orthorhombic Cr₂InB₂ in Cmmm was studied in SevenNet-l3i5 (machine-learned potential), where its B0 equals 169 GPa. trigonal SrFeOsO₆ in P312 was studied in SevenNet-0 (machine-learned potential), where its B0 equals 79 GPa.